trigonal ordered MoS0.25SeTe0.75 [P3m1, trigonal], neutral Se_Te center (site 1 of 3), 48-atom simulation cell, with respect to the elemental phases; r2SCAN+rVV10 (remark: doubtful: it includes the strain energy of another functional's geometry); formation enthalpy -0.84 eV
MoCr2Si6 [C222], neutral Cr-on-Mo antisite, 36-atom cell, from the pure elements; DFT-PBEsol; formation enthalpy 0.24 eV
YSc2InN4 [R3m], neutral Sc vacancy (site 1 of 2), 32-atom cell, from the pure elements; DFT-PBEsol; formation enthalpy 9.76 eV
tetragonal NiTiSi2 [P4/mmm, tetragonal], neutral V_Ti center, 32-atom simulation cell, with respect to the elemental phases; DFT (LDA); formation enthalpy 1.76 eV
zinc-blende InAs [F-43m], neutral As-on-In antisite, 32-atom cell, In-rich; TPSS (remark: doubtful: it includes the strain energy of another functional's geometry); formation enthalpy 2.04 eV
orthorhombic Mo3NbS8 [Pmm2, orthorhombic], neutral V_S center (site 3 of 4), 24-atom simulation cell, with respect to the elemental phases; PET-OMat-S (machine-learned potential) (remark: doubtful: it includes the strain energy of another functional's geometry); formation enthalpy 2.50 eV
trigonal ordered HfSe0.75Te1.25 [P3m1, trigonal], neutral Te_Se center (site 3 of 3), 36-atom simulation cell, with respect to the elemental phases; DFT (LDA) (remark: doubtful: it includes the strain energy of another functional's geometry); formation enthalpy 0.81 eV
trigonal AlGaInSb3 [P3m1, trigonal], neutral V_Sb center (next to 3 Al and 1 Ga), 24-atom simulation cell, with respect to the elemental phases; PET-OMat-S (machine-learned potential); formation enthalpy 2.97 eV
CuAu-ordered InGaSb2 [P-4m2], neutral Ga-on-In antisite, 32-atom cell, from the pure elements; DFT (LDA) (remark: doubtful: it includes the strain energy of another functional's geometry); formation enthalpy 0.15 eV
scheelite-type ZnCaF4, neutral V_F center, 24-atom simulation cell, with respect to the elemental phases; DFT-PBEsol (remark: doubtful: it includes the strain energy of another functional's geometry); formation enthalpy 5.47 eV
monoclinic Al2Ga2SiO8 [C2/m, monoclinic], neutral V_O center (next to 1 Al and 2 Si), 39-atom simulation cell, with respect to the elemental phases; optB88-vdW (remark: doubtful: it includes the strain energy of another functional's geometry); formation enthalpy 6.19 eV
monoclinic ordered TaWGe0.5Si3.5 [Cm, monoclinic], neutral V_Si center (site 4 of 7), 36-atom simulation cell, with respect to the elemental phases; DFT-PBE (remark: doubtful: it includes the strain energy of another functional's geometry); formation enthalpy 2.54 eV
cubic ordered Ba0.5Sr0.5Hf0.5Ti0.5O3 [F-43m, cubic], neutral V_Ba center, 40-atom simulation cell, with respect to the elemental phases; MACE-MPA-0+D3(BJ) (machine-learned potential); formation enthalpy 8.12 eV
cubic EuB6 [Pm-3m, cubic], neutral V_Eu center, boron-rich, 28 atoms/cell; revTPSS (remark: doubtful: it includes the strain energy of another functional's geometry); formation enthalpy 1.77 eV
trigonal TiHf2C3 [P-3m1, trigonal], neutral V_Ti center, 24-atom simulation cell, with respect to the elemental phases; DFT-r2SCAN; formation enthalpy 9.55 eV
monoclinic Al2Ga2GeO8 [Cm, monoclinic], neutral V_Al center (6-fold site), 26-atom simulation cell, with respect to the elemental phases; PET-OMat-S (machine-learned potential); formation enthalpy 12.19 eV
trigonal MoSiC2 [P3m1, trigonal], neutral V_Mo center (site 1 of 2), 32-atom simulation cell, with respect to the elemental phases; DFT-r2SCAN; formation enthalpy 3.31 eV
rhombohedral AlCuTe2 [R-3m, rhombohedral], neutral Cu_Al center, 28-atom simulation cell, with respect to the elemental phases; PET-OMat-S (machine-learned potential); formation enthalpy 0.71 eV
monoclinic In5NP2As2 [Cm, monoclinic], neutral V_In center (site 5 of 5), 30-atom simulation cell, with respect to the elemental phases; DFT-r2SCAN; formation enthalpy 4.18 eV
rhombohedral MgGaInO4 [R3m, rhombohedral], neutral V_Ga center, 28-atom simulation cell, with respect to the elemental phases; DFT-PBEsol; formation enthalpy 9.16 eV
Y2TaNbO8 [C2], neutral Y vacancy (site 1 of 2), 24-atom cell, from the pure elements; MACE-MPA-0 (machine-learned potential); formation enthalpy 12.69 eV
HfZrTiGeO8 [I-4], neutral H interstitial, 24-atom cell, from the pure elements; DFT-r2SCAN (remark: doubtful: it includes the strain energy of another functional's geometry); formation enthalpy 2.19 eV
wurtzite InN [P63mc, hexagonal], neutral V_N center, indium-rich, 36 atoms/cell; PET-OMat-S+D3(BJ) (machine-learned potential); formation enthalpy 1.16 eV
HfGa2-type Al2Ti, neutral Ti_Al center (next to 8 Al and 4 Ti), aluminum-rich, 24 atoms/cell; SCAN (remark: doubtful: it includes the strain energy of another functional's geometry); formation enthalpy 1.86 eV
hexagonal ScBa6Na [P-6m2, hexagonal], neutral Sc_i center, 24-atom simulation cell, with respect to the elemental phases; DFT-PBE; formation enthalpy 1.31 eV
hexagonal ordered Ge1.5Si1.5N4 [P-6, hexagonal], neutral V_Ge center, 28-atom simulation cell, with respect to the elemental phases; PET-OMat-S (machine-learned potential); formation enthalpy 8.84 eV
monoclinic ordered SnGe0.5Si1.5N4 [C2, monoclinic], neutral Ge_Sn center, 28-atom simulation cell, with respect to the elemental phases; DFT-r2SCAN (remark: doubtful: it includes the strain energy of another functional's geometry); formation enthalpy -0.44 eV
trigonal ordered MoSSe0.5Te0.5 [P3m1, trigonal], neutral S_Mo center (next to 3 S and 3 Se), 24-atom simulation cell, with respect to the elemental phases; PBE+D3(BJ); formation enthalpy 5.32 eV
C15 Al2Y, neutral B_i center, yttrium-rich, 24 atoms/cell; DFT-PBE (remark: doubtful: it includes the strain energy of another functional's geometry); formation enthalpy 1.90 eV
K2TaNbO6 [P4/mmm], neutral O vacancy (next to 2 Nb), 30-atom cell, from the pure elements; MACE-MPA-0+D3(BJ) (machine-learned potential); formation enthalpy 4.88 eV
trigonal Ti2ZrC3 [P-3m1, trigonal], neutral V_Zr center, 24-atom simulation cell, with respect to the elemental phases; DFT-PBE; formation enthalpy 8.47 eV
monoclinic ordered W0.5Mo0.5S0.25Se1.75 [Cm, monoclinic], neutral Li_i center, 24-atom simulation cell, with respect to the elemental phases; DFT (LDA) (remark: doubtful: it includes the strain energy of another functional's geometry); formation enthalpy -0.48 eV